Within hybrid DFT (HSE06), Mg2Pd (I41/amd) is found to have an average DOS within approximately ±0.4 eV of the Fermi level of 0.335 states/eV per atom.